Calculated properties

[optB88-vdW//rev-vdW-DF2] reaction Sc(Me-amd)Cp2* + H* → Sc(Me-amd)(Cp)* + CpH* on Al/Sc-terminated Al3Sc(111), Me-amd: N,N'-dimethylacetamidinate (remark: the same calculation in rev-vdW-DF2 missed its lab check; the path may rise further; only an estimate, as no saddle converged): activation barrier from reactants adsorbed at infinite separation = 1.43 eV
[ωB97X-D3(BJ)] gaseous PbF⁻, triplet, anion of: lead monofluoride: net Hirshfeld charge on the Pb atom = -0.53 e, net Hirshfeld charge on the F atom = -0.47 e, Pb Hirshfeld spin population = 1.94, F Hirshfeld spin population = 0.06
[r2SCAN-D4//ωB97X-D3(BJ)] gas-phase dissociative electron attachment e⁻ + CF3C≡CH → CF3CC⁻ + H, parent molecule: 3,3,3-trifluoropropyne (remark: not checked against measurements): thermochemical threshold at 0 K = 1.70 eV
[r2SCAN+rVV10] B1-phase Al₀.₇₅Sc₀.₂₅N with Si occupying 6.25% of the cation sites and 2.08% of the cation sites vacant for charge compensation, cell and ions relaxed to zero stress, single Al₃₂Sc₁₂Si₃N₄₈ SQS cell: cell volume normalised by the number of cation sites = 18.02 Å³
[HSE06 ΔSCF on r2SCAN+rVV10 geometries] dehydrated amorphous SiO₂ with strained, exposed Si sites and 1.4 free OH/nm², surface Si atom (bonded to 4 O, and to O of the adsorbate; 1.5 Å below the adsorbate-free surface's top heavy atom) beside intact adsorbed benzaldehyde, areal coverage of 0.69 per square nanometer (remark: its lab check passed, but had no case like this; one small patch, and a learned potential made the glass; the surface is metastable, as it has a lower form; at best metastable, as a reacted form is lower): Si 2p3/2 BE (vs. E_vac of the adsorbate-free surface, one-point calibration to experiment) = 109.44 eV, binding energy offset of the silicon 2p3/2 photoemission peak from the substrate's own peak = 0.59 eV
[RPBE//rev-vdW-DF2] splitting of CH₃N(CH)CH* into co-products CH₃NCH* and CH* on the (111) face of nickel (remark: not checked against measurements): energy change of the surface reaction, each species adsorbed on its own = -0.49 eV
[ωB97M(2) with measured sublimation enthalpies and rev-vdW-DF2's formation energy of the solid] reaction Cu(P(CH3)3)(acac)(g) + 3/2 [AlCl3]2(g) + 7/2 H2(g) → CuAl2(s) + Al(acac)Cl2(g) + P(CH3)3(g) + 7 HCl(g), acac: acetylacetonate (remark: the same calculation in ωB97M-V missed its lab check): reaction enthalpy ΔH at T = 298 K = 6.46 eV
[r2SCAN-D4//PBE0-D3(BJ)] gas-phase reaction SiMe3Cl + HF → SiMe2FCl + CH4: reaction enthalpy change, ΔH_rxn (298 K) = -150.6 kJ mol⁻¹
[HISS] V_O with NH added, near the amorphous HfO₂/amorphous InGaZn₄O₇ interface, 0.2 Å into the a-HfO₂ from interface 1 (remark: one site in one model; shallow levels aren't counted; the passivant doesn't stay bonded at the defect; includes a wider rearrangement of the stack): q(EF = E_VBM), a-InGaZn₄O₇ = 4 e, stable charge state with the Fermi level at the conduction band minimum of a-InGaZn₄O₇ = 0.00 e
[CCSD(T)//ωB97X-D3(BJ)] gas-phase dissociative ionization e⁻ + Si(nPr)(OMe)2 → Si(OMe)2⁺ + nPr + 2 e⁻ (remark: not checked against measurements): thermochemical threshold at 0 K = 10.14 eV
[RPBE//rev-vdW-DF2] reaction Mo(CH2CHCH2)Cp(CO)2* → MoCp(CO)2* + CH2CHCH2* on Mo(110) precovered with 4.6 H per nm², 1.75 nm² of surface per periodic cell (remark: a bond is so stretched that an adsorbate may be little more than its pieces; an adsorbed state may be short-lived; only an estimate, as no saddle converged): activation energy from the adsorbed reactant = 0.10 eV
[B3LYP-D4/C-PCM] first intermediate in the aqueous cleavage of the Sn-O bond of Sn(OH)3-OSn(OH)3 (a cluster model of SnO2) by HF2⁻ with NH4⁺, 3 further explicit waters, etchant at 1 mol/L, its parts already together, a path on which the metal first binds the new group; at this point: with the bond whole and a new group other than water on the metal: distance between the central Sn and the leaving O = 2.105 Å, new-bond length d(Sn–F) = 2.008 Å, entering group–reaction centre–leaving group bond angle = 88 deg
[PBEsol ΔSCF on r2SCAN geometries] diamond cubic Si (Fd-3m), C on Si's site next to Te on Si's site, charge 0, atom: Si with 3 Si at 2.32 to 2.35 Å and 1 Te at 2.58 Å, 2.6 Å from the defect (remark: such values missed their lab check; one k-point can split like atoms by about 0.3 eV; the frozen core may make Si's shifts 10 to 20% too large): EB(Si 2p) − EB(Si 2p, perfect crystal) = 0.42 eV
[PBE0-D3(BJ)//ωB97X-D3(BJ)] gas-phase dissociative electron attachment e⁻ + Al(tBu)Cl2 → AlCl2⁻ + tBu (remark: not checked against measurements): thermochemical threshold at 0 K = 0.58 eV
[rev-vdW-DF2] bare α-Al2O3(0001), ordered monolayer of the carboxylic acid C9H18O2 (R-COOH → RCOO* + H*, R = octyl, H* on a surface anion), 3.41 molecules per nm², 2 per cell (remark: this kind of calculation missed its lab check; such tilts were far too large): avg. tail tilt vs. surface normal = 54 deg
[scalar-relativistic Hartree-Fock] isolated neutral Kr–Bi diatomic system, energies in the center-of-mass system, classical scattering by the repulsive branch of the lowest state identified (remark: not checked against measurements): cross section for momentum transfer at an energy of 100 eV = 5.87 Å², cross section for momentum transfer at an energy of 300 eV = 3.62 Å², cross section for momentum transfer at an energy of 1000 eV = 2.03 Å², cross section for momentum transfer at an energy of 3000 eV = 1.10 Å²
[transition-state theory on optB88-vdW//r2SCAN+rVV10] bare (100) face of TiN, reaction Ru(tmm)(CO)3 → Ru(tmm)(CO)2* + CO* (Ru(tmm)(CO)3 = tricarbonyl(trimethylenemethane)ruthenium) at a full inhibitor layer of trichloro(propyl)silane (bound by Si(nPr)Cl3 → SiC3H7Cl2* + Cl*; 1.7 per nm²), less one molecule per cell,, surface cell area 1.78 nm², p = 10 Pa (remark: not checked against measurements; from a constrained structure, not a true saddle; its electronic state is in doubt; with estimated vibrations): Arrhenius Ea of the reaction from the adsorbed state at 250 °C = 1.01 eV, log10(k/s⁻¹) from the adsorbed state at 250 °C = 3.4, log10 of the rate constant of the reverse reaction in s⁻¹ at 250 °C = 5.8, base-10 logarithm of the per-site forward rate in s⁻¹ at 250 °C, assuming no reverse reaction = 0.9
[r2SCAN with HSE06 band edges] t-ZrO₂, Ru in an interstitial position (Ruᵢ) (remark: a lower state may be missing; less sure for a partly filled d or f shell; the host's gap may be too narrow): (2+/3+) charge transition level above the VBM = 2.25 eV, (2+/3+) charge transition level below the CBM = 3.45 eV, (0/2+) charge transition level above the VBM = 4.25 eV, (0/2+) charge transition level below the CBM = 1.46 eV
[DFT-PBEsol] t-phase (P42/nmc) ZrO₂ with Mo dopants on 12.5% and compensating vacancies on 6.25% of the cation sublattice, cell and ions relaxed to zero stress, single Zr₂₆Mo₄O₆₄ SQS cell (remark: not checked against measurements; the tetragonal cell is distorted, and is tetragonal only on average): tr(ε∞)/3 = 5.69
[ωB97M-V//r2SCAN+rVV10] chlorine-terminated m-HfO₂(1̄11) with a Cl surface density of 9.2 nm⁻², reaction Hf* + Cl* + Hhfac(g) → Hf(hfac)* + HCl(g) at a top Hf atom (originally bonded to 4 O and 3 Cl), simulation cell with a 1.31 nm² cross-section parallel to the surface (remark: not checked against measurements; includes the strain of a crowded layer; may include a rearrangement of the surface): energy of reaction for ligand uptake = -0.85 eV
[PBEsol (partly with r2SCAN force constants) + T-matrix and Boltzmann transport] alpha-Ga₂O₃, Ga-site Zr (ZrGa), q = +1, n_def = 1 × 10²⁰ cm⁻³, no scattering by free carriers (remark: the same calculation in r2SCAN missed its lab check on dopants that give free carriers): mean inverse phonon lifetime at 1.5 THz from the defect mass difference alone = 0.030 ns⁻¹, mean inverse phonon lifetime at 2 THz from the defect mass difference alone = 0.11 ns⁻¹, mean inverse phonon lifetime at 3 THz from the defect mass difference alone = 1.2 ns⁻¹, mean inverse phonon lifetime at 4 THz from the defect mass difference alone = 7.6 ns⁻¹, mean inverse phonon lifetime at 6 THz from the defect mass difference alone = 7.1 ns⁻¹, mean inverse phonon lifetime at 8 THz from the defect mass difference alone = 7.4 ns⁻¹
[HISS] H interstitial close to the Si(001)/HfO₂ interface, 0.6 Å into the Si from interface 1, the upper (001) face of Si against HfO2, bonded to 1 O at charge +1, bonded to 1 Hf + 1 Si at charge -1 (remark: one site in one model; a metastable level in HSE06; the same calculation in HSE06 missed its lab check): ε(0/-1) − E_VBM, Si = 0.76 eV
[HSE06 on r2SCAN+rVV10 geometries] antipolar orthorhombic HfO₂ (space group Pbca) in which scandium substitutes for 3.12% of the cations and fluorine for 1.56% of the anions, cell and ions relaxed to zero stress, single Hf₃₁ScO₆₃F SQS cell (remark: not checked against measurements): energy of the highest filled state with respect to the polar Pca2_1 phase's, with the anions as the alignment reference = -0.12 eV, ΔE_CBM vs polar Pca21 phase (anion alignment) = -0.19 eV
[DFT-HSE06] beta-Si₃N₄, H in an interstitial position adjacent to H in an interstitial position (Hᵢ–Hᵢ), charge -1, spin 1/2, about Cs symmetry, nucleus: Si with 4 N at 1.71 to 1.73 Å, 3.13 Å from the atom with the most spin, mean of 2 alike (remark: this charge is never the stable one; the isotropic part lacks core polarization): smallest-magnitude principal value of the ²⁹Si hyperfine tensor = -83.8 MHz, ²⁹Si principal hyperfine coupling constant (intermediate in magnitude) = -84.2 MHz, largest-magnitude principal component of A(²⁹Si) = -95.4 MHz
[r2SCAN with semicore states] amorphous mixed oxide of indium, gallium and zinc in the atomic proportions 1:1:4, O atom (bonded to 2 In and 2 Zn at 1.93 to 2.19 Å), quenched structure 2, no defects (remark: such values missed their lab check; a learned potential made the glass): oxygen-17 quadrupolar coupling C_Q = 3.10 MHz
[RPBE//rev-vdW-DF2] NO-covered Si-terminated C54-TiSi₂(111), 1.36 nm² of surface per periodic cell (remark: not checked against measurements; the surface itself rearranges; at best metastable in rev-vdW-DF2; a structure isn't fully relaxed): average adsorption energy per adsorbate at a coverage of 10.3 nm⁻² (negative if bound) = -1.29 eV
[RPBE on rescaled r2SCAN geometries] IrAl (Pm-3m), F trapped at a vacancy of Ir (remark: not checked against measurements; the real crystal is probably full of vacancies, unlike this ideal one): log10 of the vacancy concentration per host atom required to trap 50% of the F at 100 °C = -46.3, log10 of the vacancy concentration per host atom required to trap 50% of the F at 400 °C = -26.2, log10 of the vacancy concentration per host atom required to trap 50% of the F at 800 °C = -16.8
[r2SCAN+rVV10] Mn_6 cluster on the clean AlN(101̄0) surface, without surface reaction (remark: this method missed its lab check; a larger cell may hold a lower, longer shape): energy of the heaped or upright form less the flat-lying form = -0.22 eV
[PBE0-D3(BJ)//ωB97X-D3(BJ)] gas-phase dissociative ionization e⁻ + InMeI2 → InI2 + CH3⁺ + 2 e⁻ (remark: not checked against measurements): thermochemical threshold at 0 K = 12.39 eV
[harmonic transition-state theory on rev-vdW-DF2] reaction Zn(iPr-amd)(C2H5)* → Zn(C2H5)* + iPr-amd* on Cu(111), iPr-amd: N,N'-diisopropylacetamidinate (remark: this method missed its lab check on barriers): log10(kf/s⁻¹) at 200 °C = 12.7, log10(kf/s⁻¹) at 300 °C = 12.7, log10(kf/s⁻¹) at 400 °C = 12.7, log10 of the reverse rate constant in s⁻¹ at 300 °C, per site at unit coverages = 9.8, log10 of the reaction probability per gas-surface collision at 300 °C = 0.0
[r2SCAN-D4//PBE0-D3(BJ)] gas-phase reaction SnCl2(NMe3) → SnCl2 + NMe3 (remark: not checked against measurements): bond dissociation energy at 298 K (as an enthalpy) = 110.7 kJ mol⁻¹
[rev-vdW-DF2] Ta(HN(CH3)2)(N(CH3)2)(NH2) adsorbed on N-terminated ε-TaN(10-11): minimum bond length from adsorbed-species tantalum to surface nitrogen = 2.15 Å, minimum Ta-Ta bond length between adsorbate and surface = 2.72 Å, minimum bond length from adsorbed-species nitrogen to surface tantalum = 2.22 Å, longest intra-adsorbate Ta-N bond length = 2.32 Å, carbon–nitrogen bond length in the adsorbate = 1.48 Å